First-principles data

formula & system & functional & remark & result \\
\hline
the gas-phase oxidative addition Rh(acac)(CO) + CH3CH2I → Rh(C2H5)(acac)I(CO) & acac: acetylacetonate & PBE0-D3(BJ)//ωB97X-D3(BJ) & the same calculation in ωB97M-V missed its lab check on activation energies; backside and radical paths weren't searched & activation enthalpy at 298 K (from separated reactants, singlet path) -40.9 kJ/mol \\
gas-phase NH₃ activation by NiCl₂ through oxidative addition to yield NiH(NH₂)Cl₂ & - & PW6B95-D3(BJ)//ωB97X-D3(BJ) (ωB97X-V for some structures) & the same calculation in ωB97M-V missed its lab check on activation energies & activation enthalpy at 298 K (from separated reactants, singlet path) 211.1 kJ/mol \\
the gas-phase reaction Sc(OEt)3 + H2O → Sc(OH)(OEt)2 + EtOH & - & r²SCAN-D4//PBE0-D3(BJ) & not checked against measurements; the saddle lies below the separated products; the reactants first form a complex; the barrier from the reactants' complex may be much higher & activation enthalpy at 298 K (one step, from separated reactants) -77.8 kJ/mol \\
the gas-phase reaction SnMe3(vinyl) → SnHMe3 + C2H2 & - & ωB97M-V//PBE0-D3(BJ) & not checked against measurements & activation enthalpy at 298 K (one step) 330.9 kJ/mol; Gibbs energy of activation at 298 K and 1 bar (one step) 331 kJ/mol; Gibbs energy of activation at 500 K and 1 bar (one step) 330 kJ/mol; Gibbs energy of activation at 700 K and 1 bar (one step) 329 kJ/mol \\
the gas-phase reaction CH3NHCH2CH2N(CH3)CH3 → CH3NHCHCH2 + HN(CH3)2 & - & ωB97M-V//PBE0-D3(BJ) & this method missed its lab check on main-group barriers & activation enthalpy at 298 K (one step) 259.1 kJ/mol \\
gas-phase reaction PH2(tBu) + H2O → PH(tBu)(OH) + H2 & - & CCSD(T)//PBE0-D3(BJ) & not checked against measurements; the barrier from the reactants' complex may be much higher & activation enthalpy at 298 K (one step, from separated reactants) 266.2 kJ/mol \\
gas-phase reaction Al(CH3)F2 → AlF + CH3F & - & r²SCAN+rVV10//PBE0-D3(BJ) & the same calculation in ωB97M-V missed its lab check on main-group barriers & activation enthalpy at 298 K (one step) 420.5 kJ/mol \\
gas-phase reaction CaCp2 + H2O → CaCp(OH) + CpH & - & ωB97M(2)//PBE0-D3(BJ) & not checked against measurements; the saddle lies below the separated products; the barrier from the reactants' complex may be much higher & activation enthalpy at 298 K (one step, from separated reactants) 24.3 kJ/mol \\
gas-phase ligand exchange between MoOCl₄ and SiH₂Cl₂ to form MoH(O)Cl₃ and SiHCl₃ & - & PBE0-D3(BJ)//ωB97X-D3(BJ) & not checked against measurements & activation enthalpy at 298 K (from separated reactants, singlet path) 60.2 kJ/mol \\
gas-phase ligand exchange between SiH₂Cl₂ and AlI₃ to form SiH₂ClI and AlClI₂ & - & CCSD(T)//ωB97X-D3(BJ) & not checked against measurements; its basis overbinds saddles with such heavy atoms, so the barrier is probably too low & activation enthalpy at 298 K (from separated reactants, singlet path) 47.9 kJ/mol \\
gas-phase reaction SiH2(NMe2)2 + H2O → SiH2(NMe2)(OH) + HNMe2 & - & CCSD(T)//PBE0-D3(BJ) & not checked against measurements; the barrier from the reactants' complex may be much higher & activation enthalpy at 298 K (one step, from separated reactants) 65.5 kJ/mol \\
gas-phase abstraction pathway from SiCl(CH₃)₃ + SiH₃ to Si(CH₃)₃ + SiH₃Cl & - & CCSD(T)//ωB97X-D3(BJ) & the same calculation in ωB97M-V missed its lab check on activation energies & activation enthalpy at 298 K (from separated reactants, doublet path) 102.0 kJ/mol \\
the gas-phase reaction Mo(MeCp)(CO)(NO) + Si(OH)(NH2)3 → MoH(OSi(NH2)3)(MeCp)(CO)(NO) & second reactant: a molecular model of a silanol on nitride; surface modeled: silicon nitride & PW6B95-D3(BJ)//ωB97X-D3(BJ) & not checked against measurements & activation enthalpy at 298 K (from separated reactants, singlet path) -20.7 kJ/mol \\
gas-phase abstraction pathway from BCl₃ + SiH₃ to BCl₂ + SiH₃Cl & - & PW6B95-D3(BJ)//ωB97X-D3(BJ) & the same calculation in ωB97M-V missed its lab check on activation energies; the saddle lies below the separated products & activation enthalpy at 298 K (from separated reactants, doublet path) 36.9 kJ/mol \\
gas-phase reaction SiHBr3 → SiBr2 + HBr & - & rev-vdW-DF2//PBE0-D3(BJ) & the same calculation in ωB97M-V missed its lab check on main-group barriers & activation enthalpy at 298 K (one step) 205.1 kJ/mol \\
gas-phase reaction SbH2(OMe) → SbH3 + HCHO & - & PBE0-D3(BJ) & not checked against measurements & activation enthalpy at 298 K (one step) 228.3 kJ/mol; activation entropy at 298 K and 1 bar (one step) -3 J/(mol K) \\
the gas-phase reaction BH2(iPr) → BH3 + propene & - & ωB97M-V//PBE0-D3(BJ) & this method missed its lab check; the saddle lies below the separated products & activation enthalpy at 298 K (one step) 74.8 kJ/mol; Gibbs energy of activation at 298 K and 1 bar (one step) 76 kJ/mol; Gibbs energy of activation at 500 K and 1 bar (one step) 78 kJ/mol; Gibbs energy of activation at 700 K and 1 bar (one step) 80 kJ/mol \\
gas-phase reaction HfCpCl3 + Si(OH)3(Si(OH)3) → Hf(Si(OH)3)CpCl2 + SiCl(OH)3 & second reactant: a molecular model of an oxygen vacancy, which is an Si-Si bond; surface modeled: silica & ωB97M-V//ωB97X-D3(BJ) & not checked against measurements; the saddle lies below the separated products; another of the model's groups binds in the highest saddle, which may lie too low; a far lower saddle may exist & activation enthalpy at 298 K (from separated reactants, singlet path) 28.7 kJ/mol \\
gas-phase reaction B(OEt)3 + NH3 → B(NH2)(OEt)2 + EtOH & - & ωB97M-V//PBE0-D3(BJ) & not checked against measurements; the barrier from the reactants' complex may be much higher & activation enthalpy at 298 K (one step, from separated reactants) 101.8 kJ/mol; Gibbs energy of activation at 298 K and 1 bar (one step, from separated reactants) 147 kJ/mol; Gibbs energy of activation at 500 K and 1 bar (one step, from separated reactants) 178 kJ/mol; Gibbs energy of activation at 700 K and 1 bar (one step, from separated reactants) 209 kJ/mol \\
gas-phase reaction GeMe3(NHEt) → GeMe3(NH2) + C2H4 & - & r²SCAN-D4//PBE0-D3(BJ) & not checked against measurements & activation enthalpy at 298 K (one step) 255.9 kJ/mol \\
gas-phase reaction BH2(OtBu) → BH2(OH) + Me2C=CH2 & - & ωB97M(2)//PBE0-D3(BJ) & not checked against measurements & activation enthalpy at 298 K (one step) 236.1 kJ/mol \\
gas-phase reaction Ca(OiPr)2 → CaH(OiPr) + Me2CO & - & CCSD(T)//ωB97M-V & not checked against measurements; the saddle lies below the separated products & activation enthalpy at 298 K (one step) 128.7 kJ/mol \\
gas-phase reaction SiH3(OEt) → SiH4 + MeCHO & - & CCSD(T)//PBE0-D3(BJ) & not checked against measurements & activation enthalpy at 298 K (one step) 299.4 kJ/mol \\
gas-phase formation of Nb(SiHCl₂)Cl₄ and HCl from NbCl₅ and SiH₂Cl₂ by silylation & - & ωB97M-V//ωB97X-D3(BJ) & not checked against measurements & activation enthalpy at 298 K (from separated reactants, singlet path) 126.7 kJ/mol \\
gas-phase reaction Al(CH3CH(CH3)O)I2 → Al(CH3)I2 + CH3CHO & - & optB88-vdW//PBE0-D3(BJ) & the same calculation in ωB97M-V missed its lab check on main-group barriers; the saddle lies below the separated products & activation enthalpy at 298 K (one step) 133.5 kJ/mol \\
vapor-phase conversion of TaF₅ to Ta((CH₃)₃CNH)F₄ by protonolysis with (CH₃)₃CNH₂ (byproduct HF) & - & PBE0-D3(BJ)//ωB97X-D3(BJ) & the same calculation in ωB97M-V missed its lab check on activation energies; the saddle lies below the separated products & activation enthalpy at 298 K (from separated reactants, singlet path) 39.9 kJ/mol \\
gas-phase reaction SiH2I2 → SiI2 + H2 & - & optB88-vdW//PBE0-D3(BJ) & the same calculation in ωB97M-V missed its lab check on main-group barriers & activation enthalpy at 298 K (one step) 236.4 kJ/mol \\
gas-phase reaction CH3CH2SH + SiH(OSiH3)3 → H2 + Si(OSiH3)3(SCH2CH3) & second reactant: a molecular model of a hydride; surface modeled: silica & r²SCAN-D4//ωB97X-D3(BJ) & not checked against measurements & activation enthalpy at 298 K (from separated reactants, singlet path) 160.8 kJ/mol \\
gas-phase reaction SiMe3(NiPr2) → SiMe3(NHiPr) + propene & - & r²SCAN-D4//PBE0-D3(BJ) & not checked against measurements & activation enthalpy at 298 K (one step) 267.6 kJ/mol \\
gas-phase oxidative addition NbCp(CO)3 + NH3 → NbH(NH2)Cp(CO)3 & - & ωB97M-V//ωB97X-D3(BJ) & this method missed its lab check on activation energies & activation enthalpy at 298 K (from separated reactants, singlet path) 30.5 kJ/mol \\
gas-phase SiH₄ activation by RhCl(CO) through oxidative addition to yield RhH(SiH₃)Cl(CO) & - & ωB97M-V//ωB97X-D3(BJ) & this method missed its lab check on activation energies & activation enthalpy at 298 K (from separated reactants, triplet path) 72.8 kJ/mol \\
gas-phase reaction Si3H8 + H2O → SiH(SiH3)2(OH) + H2 & - & CCSD(T)//PBE0-D3(BJ) & not checked against measurements; the barrier from the reactants' complex may be much higher & activation enthalpy at 298 K (one step, from separated reactants) 158.5 kJ/mol \\